| formula | symmetry | system | method | remark | result | observed |
|---|---|---|---|---|---|---|
| MoV₂S₆ (molybdenum vanadium sulfide) | R3̄, no. 148 | +0.8% uniaxial strain along [11-20] | rVV10 | - | lattice parameter a 5.612 angstrom; unit-cell parameter c 17.65 angstrom; D_calc 4.020 g/cm3; average nearest-neighbor distance ⟨dNN⟩ 2.384 angstrom; shortest Mo–X distance (X in the first shell) 2.435 angstrom; longest Mo–X distance (X = first-shell neighbor) 2.439 angstrom | - |
| thallium(I) orthovanadate | Imm2, no. 44 | - | r2SCAN | - | lattice parameter a 5.881 angstrom; cell parameter along the b axis 8.235 angstrom; unit-cell parameter c 6.495 angstrom; D_calc 7.686 g/cm3; average nearest-neighbor distance ⟨dNN⟩ 2.013 angstrom | - |
| PtNO₂F₆ | Cmmm, no. 65 | - | r²SCAN+D3(BJ) | doubtful: two programs disagree under rVV10 | lattice parameter a 6.662 angstrom | - |
| Cu₂HfS₃ (copper hafnium sulfide) | P2₁/m, no. 11 | - | PBEsol | - | lattice parameter a 6.064 angstrom; cell parameter along the b axis 3.635 angstrom; unit-cell parameter c 9.989 angstrom; D_calc 6.076 g/cm3; average nearest-neighbor distance ⟨dNN⟩ 2.291 angstrom; lattice parameter β (conventional cell) 94.17 degrees | - |
| Ta₃WMo₂ intermetallic | P4/mmm, no. 123 | - | r2SCAN | - | lattice parameter a 3.218 angstrom; unit-cell parameter c 9.660 angstrom; D_calc 15.25 g/cm3; average nearest-neighbor distance ⟨dNN⟩ 2.785 angstrom | - |
| Rb₂AuCl (rubidium gold chloride) | Cmcm, no. 63 | - | HSE06 | - | lattice parameter a 4.783 angstrom; cell parameter along the b axis 26.32 angstrom; unit-cell parameter c 4.832 angstrom; D_calc 4.405 g/cm3; average nearest-neighbor distance ⟨dNN⟩ 3.199 angstrom; shortest Au–X distance (X in the first shell) 3.009 angstrom | - |
| ordered MgS₀.₅Te₀.₅ | P3m1, no. 156 | at 1 GPa | r2SCAN | - | lattice parameter a 4.257 angstrom; unit-cell parameter c 6.924 angstrom; D_calc 3.183 g/cm3; average nearest-neighbor distance ⟨dNN⟩ 2.521 angstrom; shortest S–X distance (X in the first shell) 2.428 angstrom; longest S–X distance (X = first-shell neighbor) 2.528 angstrom | - |
| La₄Pd₃O₈ (lanthanum palladium oxide) | I4/mmm, no. 139 | +0.8% biaxial strain in the (001) plane | r2SCAN | - | lattice parameter a 4.173 angstrom; unit-cell parameter c 25.58 angstrom; D_calc 7.478 g/cm3; average nearest-neighbor distance ⟨dNN⟩ 2.235 angstrom; shortest O–X distance (X in the first shell) 2.086 angstrom; longest O–X distance (X = first-shell neighbor) 2.405 angstrom | - |
| YNb₂B₆ (yttrium niobium boride) | P6/mmm, no. 191 | - | r2SCAN | - | lattice parameter a 5.457 angstrom; unit-cell parameter c 3.492 angstrom; D_calc 6.262 g/cm3; average nearest-neighbor distance ⟨dNN⟩ 2.009 angstrom | - |
| AgNi₂VS₄ (silver nickel vanadium sulfide) | P4̄2m, no. 111 | - | r2SCAN | - | lattice parameter a 5.337 angstrom; unit-cell parameter c 5.811 angstrom; D_calc 4.058 g/cm3; average nearest-neighbor distance ⟨dNN⟩ 2.254 angstrom; shortest Ni–X distance (X in the first shell) 2.224 angstrom; longest Ni–X distance (X = first-shell neighbor) 2.224 angstrom | - |
| zinc metavanadate | Amm2, no. 38 | - | HSE06 | - | lattice parameter a 5.136 angstrom; cell parameter along the b axis 5.411 angstrom; unit-cell parameter c 9.683 angstrom; D_calc 3.249 g/cm3; average nearest-neighbor distance ⟨dNN⟩ 1.736 angstrom | ZnV2O6 (C2): density = 4350 kg/m³ |
| MgCdSnS3 | P3m1 | -0.5% biaxial strain in the (11-20) plane | HSE06 | - | lattice parameter a 3.871 angstrom; unit-cell parameter c 9.556 angstrom; D_calc 4.687 g/cm3; average nearest-neighbor distance ⟨dNN⟩ 2.699 angstrom; shortest Mg–X distance (X in the first shell) 2.632 angstrom; longest Mg–X distance (X = first-shell neighbor) 2.667 angstrom | - |
| Si₂CSn | Fmm2, no. 42 | - | r2SCAN | - | lattice parameter a 3.678 angstrom; cell parameter along the b axis 8.956 angstrom; unit-cell parameter c 9.068 angstrom; D_calc 4.156 g/cm3; average nearest-neighbor distance ⟨dNN⟩ 1.994 angstrom; shortest Sn–X distance (X in the first shell) 2.223 angstrom | - |
| D019 Ti3In | P63/mmc | - | r2SCAN | - | lattice parameter a 5.900 angstrom; unit-cell parameter c 4.771 angstrom; D_calc 5.967 g/cm3; average nearest-neighbor distance ⟨dNN⟩ 2.928 angstrom; mean nearest-neighbour (NN) distance of indium for a coordination number of 12 2.944 angstrom | a = 5.92 Å (D0_19 (Ni3Sn type), 298 K, X-ray diffraction) |
| MgMo₂Rh₃ intermetallic | P4/mmm, no. 123 | - | r2SCAN | - | lattice parameter a 2.805 angstrom; unit-cell parameter c 11.15 angstrom; D_calc 9.936 g/cm3; average nearest-neighbor distance ⟨dNN⟩ 2.692 angstrom | - |
| CaGa3Al | I4mm | - | r2SCAN | - | lattice parameter a 4.344 angstrom; unit-cell parameter c 10.71 angstrom; D_calc 4.539 g/cm3; average nearest-neighbor distance ⟨dNN⟩ 2.687 angstrom; shortest Ga–X distance (X in the first shell) 2.482 angstrom; longest Ga–X distance (X = first-shell neighbor) 2.611 angstrom | - |
| Na₂BeGeSe₃S | P1, no. 1 | -0.75% biaxial strain in the (001) plane | r2SCAN | - | lattice parameter a 6.269 angstrom; cell parameter along the b axis 6.254 angstrom; unit-cell parameter c 6.436 angstrom; D_calc 3.575 g/cm3; average nearest-neighbor distance ⟨dNN⟩ 2.334 angstrom; shortest Na–X distance (X in the first shell) 2.749 angstrom | - |
| TlHTe | P1̄, no. 2 | - | HSE06+D3 | - | lattice parameter a 4.440 angstrom; cell parameter along the b axis 4.442 angstrom; D_calc 6.008 g/cm3; average nearest-neighbor distance ⟨dNN⟩ 2.161 angstrom; mean nearest-neighbour (NN) distance of tellurium for a coordination number of 9 3.416 angstrom | - |
| RbMgN₃O₆ | R3, no. 146 | - | r2SCAN | - | lattice parameter a 7.375 angstrom; unit-cell parameter c 8.815 angstrom; D_calc 2.973 g/cm3; average nearest-neighbor distance ⟨dNN⟩ 1.488 angstrom | - |
| HfCuAl₂ intermetallic | C2/m, no. 12 | - | r2SCAN | - | lattice parameter a 5.666 angstrom; cell parameter along the b axis 5.660 angstrom; unit-cell parameter c 3.950 angstrom; D_calc 7.760 g/cm3; average nearest-neighbor distance ⟨dNN⟩ 2.812 angstrom; mean nearest-neighbour (NN) distance of hafnium for a coordination number of 12 2.819 angstrom | - |
| Pb₂CdS₃ (lead cadmium sulfide) | Immm, no. 71 | +3% biaxial strain in the (001) plane | r2SCAN | - | lattice parameter a 4.177 angstrom; cell parameter along the b axis 6.073 angstrom; unit-cell parameter c 12.04 angstrom; D_calc 6.774 g/cm3; average nearest-neighbor distance ⟨dNN⟩ 2.821 angstrom; shortest Cd–X distance (X in the first shell) 2.749 angstrom | - |
| La₃AuGa₂ intermetallic | P4/mmm, no. 123 | - | r2SCAN | - | lattice parameter a 3.700 angstrom; unit-cell parameter c 11.78 angstrom; D_calc 7.758 g/cm3; average nearest-neighbor distance ⟨dNN⟩ 3.259 angstrom; shortest Ga–X distance (X in the first shell) 3.247 angstrom; longest Ga–X distance (X = first-shell neighbor) 3.296 angstrom | - |
| LaLuAg2Cu2Zn6 | Imm2 | +0.8% biaxial strain in the (010) plane | r2SCAN | - | lattice parameter a 5.266 angstrom; cell parameter along the b axis 8.556 angstrom; unit-cell parameter c 9.261 angstrom; D_calc 8.349 g/cm3; average nearest-neighbor distance ⟨dNN⟩ 2.652 angstrom; shortest Lu–X distance (X in the first shell) 2.958 angstrom | - |
| Hg₃SSe₂ | Cmc2₁, no. 36 | - | PBEsol | - | lattice parameter a 12.83 angstrom; cell parameter along the b axis 7.402 angstrom; unit-cell parameter c 6.984 angstrom; D_calc 7.929 g/cm3; average nearest-neighbor distance ⟨dNN⟩ 2.581 angstrom | - |